r2SCAN predicts that an O atom (bonded to 2 Ga and 1 Zn; 3.24 Å from the defect) at an O vacancy holding one H (charge +1; as H on metal; the missing O was bonded to 3 Ga; nearest metals Ga at 1.7 Å, Ga at 2.7 Å, Ga at 2.8 Å, Ga at 3.1 Å and Ga at 3.4 Å) in non-crystalline Ga-Zn oxide of metal composition Ga:Zn = 5:1 (remark: not checked against measurements; a learned potential made the glass; without the cell's charged background, about 0.2 eV higher per unit of positive charge; with the core hole its sign may differ) has an initial-state chemical shift of the O 1s binding energy from its mean in the defect-free film of -0.02 eV and an initial-state O 1s core-level shift (CLS) from the same atom's binding energy in the pristine structure of 0.08 eV. one-shot HSE06 on r2SCAN+rVV10 orbitals and geometries gives an unsupported (0001)-oriented slab of 6 cation layers from the P-3m1 hexagonal polymorph of La2O3 (indexed on a 3.9 × 3.9 × 6.1 Å cell, 2×2 cell, bare, doped with 1 Si for La and 1 N for O per 53 Å² cell, dopants in the outermost cation layer) (remark: not checked against measurements; includes a lasting rearrangement of the host; the k-mesh can miss a band edge) an IE (dopant-side face) of 4.57 eV, an energy from the valence band maximum to the vacuum level at the far face of 5.03 eV, an electron affinity of the surface near the dopants of 0.88 eV, an EA (far face) of 1.34 eV and a computed electronic band gap (counting any surface states) of 3.69 eV. r2SCAN ΔSCF on r2SCAN+rVV10 geometries predicts that a surface N atom (bonded to 3 Ga, and to C of the adsorbate; level with the adsorbate-free surface's top heavy atom) beside intact adsorbed RuCp2 on pristine GaN (10-10) facet (at a coverage of 1.01/nm²) (remark: its lab check passed, but had no case like this; partly dissociated, with a bond stretched by over 18%) has a binding energy E_b of the nitrogen 1s level with respect to the vacuum level of the surface without adsorbates (calibrated to one measured line) of 402.20 eV, a N 1s BE shift from the substrate signal of 0.42 eV, an initial-state term of ΔE_B(N 1s) relative to the substrate line of 0.07 eV and a screening component of the substrate-referenced nitrogen 1s binding-energy shift of 0.35 eV. rev-vdW-DF2 predicts that Sn_6 supported on Si(100)(2×1)-H, two H per dimer (one on each dimer atom) (no chemical reaction with the support) (remark: the same calculation in r2SCAN+rVV10 missed its lab check) has an energy of the heaped or upright form relative to the flat-lying form of -1.71 eV. transition-state theory on RPBE with PBEsol's prefactor gives isolated Al(ads) at step B (triangular microfacet) of Ru(0001) (remark: the same calculation in r2SCAN+rVV10 missed its lab check on barriers) a per-path rate constant for interlayer hopping down the step at 25 °C of 1600 s⁻¹, a per-path rate constant for interlayer hopping down the step at 100 °C of 120000 s⁻¹, a per-path rate constant for interlayer hopping down the step at 250 °C of 1.8e+07 s⁻¹ and a per-path rate constant for interlayer hopping down the step at 400 °C of 2.7e+08 s⁻¹. LAK on r2SCAN geometries gives a hydroxyl's O at interstitial H (charge +1) in amorphous phase of In-Ga-Zn-O with 1:1:2 cation stoichiometry (remark: such values missed their lab check; a learned potential made the glass; some sites include a lasting rearrangement of the glass) an average magnitude of C_Q = e²qQ/h for ¹⁷O across 34 sites of 5.70 MHz, a lower end of the range of ¹⁷O C_Q magnitudes across 34 sites of 3.02 MHz, a maximum magnitude of the ¹⁷O quadrupolar coupling constant C_Q over 34 sites of 7.35 MHz, a standard deviation (1σ) of the magnitude of the ¹⁷O quadrupolar coupling constant C_Q over 34 sites of 1.12 MHz and an absolute value of C_Q(¹⁷O), averaged over the 7 sites with 2 In + 1 Zn coordination of 5.71 MHz. r2SCAN+rVV10 predicts that a gain peak (mostly the O-H stretch of hydrogen-bonded OH bonded to two Al; the higher in wavenumber of 2 such) in the infrared difference spectrum (after less before, reacting groups only, field normal to the surface, 20 cm-1 line width) of the step O-SiMe3* + AlMe3 → O-AlMe2* + SiMe4 (earlier: SiMe3(NMe2) binds at O-H and loses NMe2 as HNMe2) on (0001)-oriented α-Al2O3 with a hydroxylated surface (15.3 bridging OH sites/nm²) (cell area 1.4 nm²) (remark: such values missed their lab check in r2SCAN+rVV10; the product may have lower forms) has a wave number (harmonic) of 3834 cm-1. ωB97M-V//ωB97X-D3(BJ) predicts that the entrance-channel complex of the gas-phase Al(CH3)F2 + HF → AlF3 + CH4 protolysis (in the singlet electronic state) (remark: not checked against measurements) has a 298 K enthalpy referenced to the isolated reactants of -54.2 kJ mol⁻¹. a mean-field microkinetic model on optB88-vdW//rev-vdW-DF2 (worse than guessing on published processes) gives thermal ALD Rh on Rh(100), pulse sequence [RhCl(CO)2]2 → B2H6 (doses: 10 Pa for 2 s then 100 Pa for 10 s, with 5 s purges) (remark: this model missed its lab check; the model has no sink for the precursor's carbon, so any that stays limits growth; saturation is unsure, as dense layers rebuild the surface; self-limited growth) a net Rh loading per cycle at T = 100 °C of 22 atoms/nm². r2SCAN gives a Zn atom (neighbours O at 1.90, 1.95, 1.97 and 2.04 Å; nearest metal Zn at 2.68 Å) in non-crystalline In-Zn oxide of metal composition In:Zn = 1:5 (quenched sample no. 6, free of defects) (remark: not checked against measurements; a learned potential made the glass) an initial-state chemical shift of the Zn 1s binding energy from its mean in the defect-free film of -0.11 eV. harmonic transition-state theory on r2SCAN+rVV10//rev-vdW-DF2 predicts that dissociation of adsorbed H2 into 2 adsorbed H atoms on Ir(211) at a F precoverage of 14.6 nm⁻² (surface cell area 1.09 nm²) (remark: the same calculation in rev-vdW-DF2 missed its lab check on clean surfaces' barriers; the layer has a lower arrangement that the search missed; the layer rearranges into a higher form than its reference, and a lower one may exist; getting through the layer probably has a higher barrier) has a base-10 logarithm of the forward reaction rate constant in s⁻¹ at 200 °C of 11.5, a base-10 logarithm of the forward reaction rate constant in s⁻¹ at 300 °C of 11.2, a base-10 logarithm of the forward reaction rate constant in s⁻¹ at 400 °C of 10.9 and a decadic logarithm of the reactive sticking coefficient at 300 °C in the absence of blocking by the layer of -0.4. HSE06 ΔSCF on r2SCAN geometries gives an In atom (with a share of the trapped electrons; neighbours O at 2.18, 2.19, 2.29 and 2.58 Å; nearest metal Zn at 2.72 Å; 2.22 Å from the defect) at an O vacancy holding one H (charge -1; as H on metal; the missing O was bonded to 2 In and 2 Zn; nearest metals Zn at 1.9 Å, In at 2.2 Å, In at 2.3 Å, Zn at 2.3 Å and Zn at 3.0 Å) in amorphous phase of In-Ga-Zn-O with 3:1:1 cation stoichiometry (remark: not checked against measurements; a learned potential made the glass; it may ionize in a larger cell; metals trap two of the electrons, and in HSE06 such forms are almost never as stable as charge +1; without the cell's charged background, about 0.2 eV higher per unit of positive charge) an In 3d core-level shift (CLS) from the mean In binding energy in the pristine film of -0.76 eV. RPBE//rev-vdW-DF2 predicts that the reaction Ni(Cp)* + H* → Ni* + CpH* on Ni/Si-terminated NiSi(010) (axes b < a < c) (remark: this method puts whole depositions too far uphill) has a reaction energy at infinite separation of the adsorbed species of -0.25 eV. HSE06 gives Mn on Si's site in Si2N2O (Cmc21) (net spin 3 μB at charge 0 and 4 μB at charge -1) (remark: from an extrapolated curve; such barriers missed their lab check, and real ones can be far lower) a classical thermal barrier for hole capture from the 1D configuration-coordinate model, starting charge state -1 of 0.48 eV. ωB97M-V/SMD//B3LYP-D4 gives hydrolysis of the Si–N bond in the silicon nitride cluster model Si(NH2)2(OH)-NHSiH3 by water in aqueous solution (+4 explicit H2O, pure H2O, associative, not the lowest path found) (remark: this method missed its lab check; ωB97M-V's Si-N barriers are far below those from measured etch rates) a Gibbs energy of activation at 25 °C taken as the largest increase from the reactants or any preceding minimum of 58.4 kJ mol⁻¹. ωB97M-V/SMD//B3LYP-D4 gives aqueous-phase scission of the Si-N linkage of the cluster SiF3-N(SiH3)2 (model for Si3N4) by H2O2, keeping the O-O bond of H2O2 unbroken (with 3 extra explicit water molecules and 1 M etchant, via an associative route) (remark: this method missed its lab check) an E_el(reactant complex) − E_el(separated reactants) of -24.4 kJ mol⁻¹, a TS1 electronic energy relative to the free reactants (Si-O bond forms) of -22.0 kJ mol⁻¹, an electronic energy ΔE of the first intermediate (an adduct) with the separated reactants as zero of -43.4 kJ mol⁻¹, a TS2 electronic energy (H transfer, vs. free reactants) of -10.8 kJ mol⁻¹, an E_elec rel. to isolated reactants (2nd intermediate, adduct) of -50.1 kJ mol⁻¹ and an electronic energy ΔE of the third TS (transfer of H) measured from the isolated reactants of -20.8 kJ mol⁻¹. rev-vdW-DF2 gives the reaction 3 Mo(N(CH3)2)4(g) + SiHCl3(g) → Mo3Si(s) + 12 CH3NCH2(g) + 5 H2(g) + 3 HCl(g) (remark: this method missed its lab check, putting depositions too far uphill) a reaction energy without zero-point or thermal corrections of 10.65 eV, a ΔG at 200 °C with each gas at 1 bar of -2.54 eV, a ΔG at 300 °C with each gas at 1 bar of -4.86 eV and a ΔG at 400 °C with each gas at 1 bar of -7.20 eV. HSE06 predicts that the F–W complex (F_O–W_Hf) in HZO (HfZrO4) (No. 7) (polar orthorhombic phase, Hf and Zr in alternate (001) planes, charge 0, spin 3/2, on the O site with 2 Hf and 1 Zr at a mean 2.11 Å, about C1 symmetry, nucleus: Hf with 7 O at 2.04 to 2.23 Å, 3.33 Å from the atom with the most spin) (remark: hardly checked against measurements for such a metal; the isotropic part lacks core polarization) has an isotropic component of the ¹⁷⁷Hf hyperfine tensor of 5.29 MHz and a dipolar ¹⁷⁷Hf hyperfine coupling constant T (A∥ = a_iso + 2T) of 0.23 MHz. HSE06 on r2SCAN geometries predicts that InSb (space group F-43m) doped with 4.5×10²⁰ cm⁻³ Cd occupying 3.12% of the In sublattice (periodically repeated neutral impurity, at the pure host's r2SCAN+rVV10 lattice constants, SOC not included) (remark: this method missed its lab check) has an increase in the optical absorption threshold energy of 0.391 eV, a free-hole optical mass m_opt of 0.369 m_e and an unscreened free-carrier plasma energy of 1.30 eV. r2SCAN on HSE06 geometries predicts that the Hf–S complex (Hf_Si–S_O) in α-quartz silicon dioxide (charge +1, spin 1/2, about C1 symmetry, nucleus: O with 1 Si at 1.61 Å and 1 Hf at 1.89 Å, 2.9 Å from the atom with the most spin) (remark: in a test radical the isotropic part was over 25% off the all-electron value) has an a_iso(¹⁷O) of -4.60 MHz and an anisotropic ¹⁷O hyperfine coupling constant b (A∥ = a + 2b) of -3.38 MHz. HSE06 predicts that Al replacing La (Al_La) in A-type lanthanum(III) oxide has a closest aluminum–oxygen distance, charge state -1 of 1.79 Å and a distance of the Al atom from the lattice site, charge -1 of 0.85 Å. binary-encounter-Bethe (BEB) theory on G0W0 levels//ωB97X-D3(BJ) predicts that gaseous PhCOOH (name: benzoic acid) (remark: not checked against measurements) has a total ionisation cross section σ_ion for 70 eV electrons of 18.4 Å², a total ionisation cross section σ_ion for 100 eV electrons of 18.2 Å², a total ionisation cross section σ_ion for 200 eV electrons of 14.8 Å², a total ionisation cross section σ_ion for 500 eV electrons of 8.85 Å² and a total ionisation cross section σ_ion for 1000 eV electrons of 5.41 Å². r2SCAN gives a free-standing 0.22 nm thick (0001) film of Re (P63/mmc) (1 atomic layer) (remark: the relaxation wasn't fully converged; magnetic here, unlike the bulk, perhaps spuriously) a density of states at the Fermi level of 1.22 states/(eV atom). CCSD(T)//ωB97X-D3(BJ) predicts that the gas-phase dissociative ionization e⁻ + SnMe2(tBu) → SnMe(tBu)⁺ + CH3 + 2 e⁻ (remark: not checked against measurements) has a thermochemical threshold at 0 K of 8.99 eV. r2SCAN predicts that an O atom (bonded to 2 Ga and 1 Zn; 3.33 Å from the defect) at an O vacancy (charge +2; the missing O was bonded to 2 Ga and 1 Zn; nearest metals Ga at 1.6 Å, Ga at 2.4 Å, Zn at 2.7 Å, Ga at 3.0 Å and Ga at 3.5 Å) in amorphous In-Ga-Zn oxide (In:Ga:Zn = 1:4:1) (remark: not checked against measurements; a learned potential made the glass; includes a lasting rearrangement of the glass; without the cell's charged background, about 0.2 eV higher per unit of positive charge; with the core hole its sign may differ) has an initial-state chemical shift of the O 1s binding energy from its mean in the defect-free film of 0.61 eV and an initial-state O 1s core-level shift (CLS) from the same atom's binding energy in the pristine structure of 0.30 eV. r2SCAN with HSE06 band edges predicts that Ru replacing Al (Ru_Al) in gallium aluminum phosphide (Ga3AlP4) (No. 215) (ordered phase of the alloy, optimal growth conditions for incorporation, chemical potentials of -0.7 eV (Ru) and -0.81 eV (Al) relative to their elemental references) (remark: not checked against measurements) has a formation energy ΔE_f with the Fermi level at the center of the bandgap of 2.34 eV. r2SCAN gives Cu replacing Ta (Cu_Ta) in cubic tantalum monocarbide (remark: not checked against measurements) a lowest eigenvalue of the elastic dipole tensor (positive for lattice expansion) of -1.1 eV, a P_2, elastic dipole tensor eigenvalue with P_1 ≤ P_2 ≤ P_3 (positive for expansion) of -1.1 eV and a largest principal value of the elastic dipole tensor (positive for lattice expansion) of -0.2 eV. rev-vdW-DF2 predicts that the reaction CCHCO* → CHC* + CO* on Pt(111) (remark: this method missed its lab check) has a forward activation barrier from the adsorbed reactant of 0.87 eV. HSE06 predicts that Ir replacing Al (Ir_Al) in wurtzite aluminum nitride (charge 0, spin 1, about C3v symmetry, nucleus: Al with 4 N at 1.85 to 1.89 Å, 3.16 Å from the atom with the most spin, mean of 6 alike) (remark: the isotropic part lacks core polarization) has a smallest-magnitude principal component of A(²⁷Al) of 5.39 MHz, a principal ²⁷Al hyperfine coupling of second-largest magnitude of 6.51 MHz and an aluminum-27 A-tensor principal value with the largest magnitude of 7.89 MHz. r2SCAN gives the Mg–O complex (Mg_In–O_P) in zinc-blende indium(III) phosphide (No. 216) (charge 0, C3v symmetry, local vibrational mode: the 3rd highest of 4, shared by the defect's Mg and O, in a phonon gap) a proportion of the vibrational mode's kinetic energy localised on the magnesium of the defect of 0.45, a proportion of the vibrational mode's kinetic energy localised on the oxygen of the defect of 0.09, a largest single-atom fractional contribution to the mode kinetic energy among the 3 P neighbors 2.60 Å away from the Mg of the defect of 0.06, a fraction of the mode's kinetic energy on a P atom 2.60 Å from the defect's Mg atom (2nd largest fraction among 3 such atoms) of 0.06, a mode KE fraction on one P at 2.60 Å from defect Mg (3rd highest of 3 values) of 0.05 and a fractional contribution to the mode's kinetic energy from the largest contributor of 3 indium atoms 2.37 Å from the defect's oxygen of 0.03. r2SCAN+rVV10 predicts that the reaction AlMe3 → AlMe2* + Me* (dissociative adsorption) on bare MgO(100) (1.41 nm² cell) (remark: this method missed its lab check on barriers) has an activation energy from the adsorbed state of 2.16 eV, an apparent barrier referenced to separated reactants of 0.12 eV and a reverse activation energy of 0.05 eV. HSE06 gives Hg replacing In (Hg_In) in bixbyite indium sesquioxide (No. 206) (charge 0, spin 1/2, on the In site with 6 O at a mean 2.19 Å, about C2 symmetry, nucleus: In with 6 O at 2.13 to 2.23 Å, 2.21 Å from the atom with the most spin, mean of 2 alike) (remark: the isotropic part lacks core polarization) an isotropic part of the ¹¹⁵In hyperfine interaction of -40.7 MHz and an anisotropic ¹¹⁵In hyperfine interaction constant b (A∥ = a + 2b) of 1.13 MHz.